formula & space group & system & theory & remark & result \\
\hline
alpha-aluminum oxide & R-3c & Rh_{Al}, total magnetic moment 1 μB for q = -3 and 0 μB for q = -4 & HISS & one charge is never the lowest (negative U); an unsure charge correction; such barriers missed their lab check, and real ones can be far lower & classical thermal barrier for electron capture from the 1D configuration-coordinate model, starting charge state -3 0.11 eV; Marcus barrier for electron capture in charge state -3 0.08 eV \\
SiF adsorbate on TaSi2(10-12), Si-terminated & - & - & optB88-vdW//rev-vdW-DF2 & the same calculation in rev-vdW-DF2 missed its lab check & formation energy relative to HF(g), SiH4(g) and H2(g) -1.67 eV \\
β-Si3N4 & P63/m & O on N's site next to interstitial O, charge 0, spin 1/2, on the N site with 3 Si at a mean 1.73 Å, about Cs symmetry, nucleus: N with 3 Si at 1.77 Å, 2.22 Å from the atom with the most spin & hybrid DFT (HSE06) & - & principal component of A(¹⁴N) with the smallest absolute value 4.79 MHz; intermediate-magnitude principal value of the ¹⁴N hyperfine tensor 4.92 MHz; ¹⁴N hyperfine A-tensor eigenvalue with the largest absolute value 52.2 MHz; part of the ¹⁴N hyperfine constant a_iso due to core-electron spin polarization -15.7 MHz \\
amorphous 2:2:1 indium-gallium-zinc oxide & - & Ga atom (bonded to 4 O; 3.71 Å from the defect) at interstitial H (charge -1; as H on metal; nearest metals In at 1.9 Å, In at 2.0 Å, Ga at 2.8 Å, Ga at 3.0 Å and In at 3.3 Å) & HSE06 on r²SCAN geometries & such values missed their lab check; a learned potential made the glass; usually not the lowest form at this charge & ⁷¹Ga quadrupolar coupling constant C_Q 20.8 MHz \\
glassy Ga2O3 & - & Ga atom (with a share of the trapped electrons; neighbours O at 1.88, 1.96 and 1.99 Å; nearest metal Ga at 2.41 Å; 1.9 Å from the defect) at an O vacancy holding one H (charge -1; as H on metal; the missing O was bonded to 3 Ga; nearest metals Ga at 1.7 Å, Ga at 1.9 Å, Ga at 2.3 Å, Ga at 3.4 Å and Ga at 3.6 Å) & HSE06 ΔSCF on r²SCAN geometries & not checked against measurements; a learned potential made the glass; metals trap two of the electrons, and in HSE06 such forms are almost never as stable as charge +1; without the cell's charged background, about 0.2 eV higher per unit of positive charge & Ga 2p core-level binding energy shift relative to the Ga average in the defect-free film -0.59 eV \\
trigonal platinum dibismuthide & P31m & cell and coordinates from the r²SCAN meta-GGA & r²SCAN + Boltzmann transport with a constant mean free path & not checked against measurements; without dispersion, so weakly bound layers or chains may lie too far apart & relative resistivity change in a transverse magnetic field (orbital effect, averaged over three axes, B times mean free path of 100 T nm) 4.0 %; relative resistivity change in a transverse magnetic field (orbital effect, averaged over three axes, B times mean free path of 1000 T nm) 81 %; longitudinal orbital magnetoresistance Δρ/ρ at Bℓ = 100 T nm, averaged over three axes 1.7 %; longitudinal orbital magnetoresistance Δρ/ρ at Bℓ = 1000 T nm, averaged over three axes 33 % \\
Co & P63/mmc & interstitial H, ferromagnetic, under 1 bar of H2, if no compound forms & PBEsol on rescaled RPBE geometries & beyond the dilute limit, so only a formal value & log₁₀ solubility of H (H/host atomic ratio) at 100 °C -1.4 \\
surface-bound SiBrCH3 on silicon-terminated tetragonal MoSi2(112) & - & - & r²SCAN+rVV10//rev-vdW-DF2 & the same calculation in rev-vdW-DF2 missed its lab check & E_f (vs. CH4(g), SiH4(g), HBr(g), H2(g)) -1.48 eV \\
HCl-covered GaN(10-10) (3.0 HCl/nm², initially bare) & - & cell area 0.99 nm² & RPBE//r²SCAN+rVV10 & - & shift of the vacuum level from the unmodified surface, relative to the potential deep in the slab 1.14 eV \\
wurtzite Al0.67Sc0.33N alloyed with Ga at 8.33% of the cation sites & - & (0001) film, 0% biaxial strain, one Al28Sc16Ga4N48 SQS, single-domain & DFT-LDA & not checked against measurements & elastic stiffness coefficient c11 (Voigt notation) 307 GPa; elastic stiffness coefficient c12 (Voigt notation) 159 GPa; elastic stiffness coefficient c13 (Voigt notation) 140 GPa; elastic stiffness coefficient c33 (Voigt notation) 192 GPa; elastic stiffness coefficient c44 (Voigt notation) 98 GPa \\
zinc oxide (ZnO) & - & C_{O}, 1×10^20 uncharged defects per cm³, each with 2 unpaired electrons & PBEsol (partly with r²SCAN force constants) + T-matrix and Boltzmann transport & the same calculation in r2SCAN missed its lab check; leaves out scattering by the defect's spin or reorientation; the change in the bonds probably reaches beyond the atoms calculated; from a small supercell, whose images affect the defect strongly & mean phonon-defect scattering rate τ⁻¹ at a frequency of 1.5 THz 4.4 ns⁻¹; mean phonon-defect scattering rate τ⁻¹ at a frequency of 2 THz 14 ns⁻¹; mean phonon-defect scattering rate τ⁻¹ at a frequency of 3 THz 24 ns⁻¹; mean phonon-defect scattering rate τ⁻¹ at a frequency of 4 THz 18 ns⁻¹ \\
W(110) with Si in a quarter of its top layer & - & - & r²SCAN+rVV10 & the added element's arrangement is assumed & vacuum work function 4.80 eV \\
titanium nitride (TiN) & Fm-3m & free-standing wire, 1.21 nm across and running along [110],, 36 atoms per unit cell, composition Ti18N18 & PBEsol on rescaled r²SCAN geometries & - & highest atom-resolved magnetic moment 0.53 μ_B; minimum atomic magnetic moment m_min (negative when opposite to the largest moment) -0.53 μ_B; sum of local magnetic moments per 36-atom cell 0.04 μ_B \\
dissociation of adsorbed BHF into adsorbed BF and H on Ir(211) & - & - & rev-vdW-DF2 & this method missed its lab check; the saddle is mainly another motion than the bond's breaking & activation energy from the adsorbed reactant 0.03 eV \\
Si dangling bond (backed by one Ge, one O and one Si) near the interface of HfO2/SiO2 on Si0.75Ge0.25(001) strained to Si & - & 0.6 Å into the Si0.75Ge0.25 from interface 1, the upper (001) face of Si0.75Ge0.25 against SiO2, total charge 0, reaction: Si-H + HF → Si-F + H2 & hybrid DFT (HSE06) & one path at one site in one model; more than one step, with one saddle converged; not checked against measurements & barrier for the forward reaction 0.78 eV; backward barrier 2.32 eV \\
a 5-layer stack of BN in Ab Bc Ca Ac Ca stacking & - & sites lettered from the bottom, anions in capitals & r²SCAN+rVV10 & - & interlayer spacing between layers 1 and 2 from the bottom (nearest atomic planes) 3.277 angstrom; interlayer spacing between layers 2 and 3 from the bottom (nearest atomic planes) 3.265 angstrom; interlayer spacing between layers 3 and 4 from the bottom (nearest atomic planes) 3.273 angstrom; interlayer spacing between layers 4 and 5 from the bottom (nearest atomic planes) 3.285 angstrom \\